K2TiAs2 (Ibam)
functional: r2SCAN
density: 2.92 g/cm³
energy above competing phases: -58 meV/atom
cohesive energy: 3.25 eV/atom

Fe5B2S (I4/mcm)
functional: r2SCAN
volume: 9.9 Å³/atom

Ba4CdScRuMoO12 (Pmmn)
functional: r2SCAN+U+rVV10
calculated least direct gap: 1.45 eV

molybdenum(IV) sulfide (I-42d)
functional: r2SCAN+D4
magnetic moment: 0.00 μB/atom

Ru2VO6 (Pc)
functional: r2SCAN+U
calculated least direct gap: 0.20 eV

CuSe2 (R-3m), no spin
functional: r2SCAN+rVV10
formation energy: -0.11 eV/atom
lab value: CuSe2 (phase not stated): formation enthalpy -41.2 kJ/mol (298.15 K, mean of calorimetric and electrochemical values)

Cs4AgAu3 (Im-3m)
functional: derived from r2SCAN and from the RPA on the volume (on r2SCAN's orbitals)
shrinkage by the RPA: 2.4 %

NiGa2ZrN4 (Pmn2_1)
functional: r2SCAN
largest atomic moment: 1.43 μB
magnetisation: 0.00 T
lead of parallel spins over the best other order: -38 meV per magnetic atom

Ag3Ge2 (Cmcm)
functional: r2SCAN
volume: 19.4 Å³/atom

strontium acetylide (R-3m)
functional: HSE06
calculated band gap: 2.95 eV

La2CoGa6 (Fm-3m), double counting: fixed, bands: r2scan, kelvin: 600
functional: r2SCAN+DMFT at 600 K with a fixed double counting, paramagnetic
paramagnet's gap by DMFT: 0.0 eV
mass enhancement by DMFT: 1.16
electronic heat capacity coefficient γ by DMFT, per formula unit: 6.3 mJ/(mol K²)
paramagnet's largest lasting local moment along one axis by DMFT: 0.16 μB
largest instantaneous local moment along one axis by DMFT: 1.41 μB

InTiF4 (Cmcm)
functional: r2SCAN+U
remark: the magnetic order is undecided
largest atomic moment: 0.70 μB
magnetisation: 0.12 T
size of the spin polarisation at Fermi level: 24 %